Simulation summary

TASK predicts that an N dangling bond (backed by two Si) with added H near the interface of Si$_3$N$_4$ on the polar faces of Al$_{0.25}$Ga$_{0.75}$N (2.8 Å into amorphous Si$_3$N$_4$ from interface 1 (metal-polar Al$_{0.25}$Ga$_{0.75}$N(0001)/Si$_3$N$_4$)) (remark: one site in one model; one charge is only metastable; the glass itself may hold the carrier; a lower structure may be missing; the carrier is trapped on other atoms nearby; the same calculation in HSE06 missed its lab check) has a thermodynamic charge transition level ε(+1/0) referenced to the Al$_{0.25}$Ga$_{0.75}$N valence band maximum of 0.31 eV.